Calculated properties

With DFT-r2SCAN, we obtain for NaO3 (110) (space group Imm2) a valence band maximum below the vacuum level of 5.8 eV. Calculations on SrCa5O6 (131) (space group C2/m) with DFT-r2SCAN yield a valence band maximum below the vacuum level of 4.1 eV. With DFT-r2SCAN, we obtain for antifluorite Mg2Sn (111) (space group Fm-3m) a valence band maximum below the vacuum level of 3.4 eV. With DFT-r2SCAN, we obtain for chalcopyrite CuGaSe2 (110) (space group I-42d) a valence band maximum below the vacuum level of 5.3 eV. With r²SCAN+rVV10, we obtain for pyroxene-type BiGaO3 (010) a valence band maximum below the vacuum level of 4.9 eV. Calculations on the (111) surface of CaBr4 (space group P-1) with DFT-r2SCAN yield a valence band maximum below the vacuum level of 7.2 eV. With DFT-r2SCAN, we obtain for Mg2ZrO4 (100) (space group C2/m) a valence band maximum below the vacuum level of 6.6 eV. Calculations on InNbO4 (010) (space group P2/c) with r²SCAN+rVV10 yield a valence band maximum below the vacuum level of 7.3 eV. Calculations on the (10-14) surface of La2MgGeO6 (space group R-3) with DFT-r2SCAN yield a valence band maximum below the vacuum level of 6.3 eV. Calculations on KYGeS4 (001) (space group P21) with DFT-r2SCAN yield a valence band maximum below the vacuum level of 4.4 eV. Calculations on the (110) surface of Lu2MoO6 (space group C2/c) with DFT-r2SCAN yield a valence band maximum below the vacuum level of 7.9 eV. Calculations on Sc3BO6 (021) (space group Pnma) with r²SCAN+rVV10 yield a valence band maximum below the vacuum level of 7.1 eV.